With RPBE-D3//r²SCAN+rVV10, we obtain for atomic Cl adsorbed on Si0.5Ge0.5(100), with OH on each dimer's Si and H on its Ge, on alternate sides of the row (coverage of 0.82 nm⁻²) (remark: not checked against measurements; one random arrangement of the alloy; a bond of the surface opens) an adsorption energy (negative if bound) of -2.22 eV and an E_ad referenced to 0.5 Cl2 of -0.92 eV.

With vdW-DF2, we obtain for (benzene)(1,3-cyclohexadiene)ruthenium adsorbed on bare RuO2(110) (coverage 0.85 per nm², intact) (remark: the same calculation in r2SCAN+rVV10 missed its lab check; partly dissociated, with a bond stretched by over 18%; at best metastable, as a reacted form is lower in r2SCAN+rVV10) an adsorption energy (negative if bound) of -1.99 eV.

With rev-vdW-DF2//r²SCAN+rVV10, we obtain for Ga2Cl6 adsorbed on hydroxylated α-Al2O3(0001), with 15.3 bridging OH per nm² (coverage 0.73 per nm², intact) (remark: not checked against measurements; partly dissociated, with a bond stretched by over 18%; at best metastable, as a reacted form is lower in r2SCAN+rVV10) an adsorption energy (negative if bound) of -2.30 eV.

Calculations on GeH4 on clean NiSi(010) (Pnma setting, b the shortest axis) (coverage 0.89 × 10¹⁴ cm⁻², molecular state) with RPBE (remark: not checked against measurements; partly dissociated, with a bond stretched by over 18%; the thin slab distorts; the surface is metastable, as it has a lower form; at best metastable, as a reacted form is lower in r2SCAN+rVV10) yield an adsorption energy (negative if bound) of -0.11 eV.